Calculated properties

DFT-r2SCAN run on Sr2ZrF8 (C2/m) finished: ΔE_hull = 66 meV atom⁻¹, cohesion energy = 5.61 eV atom⁻¹, ρ_calc = 4.71 g/cm³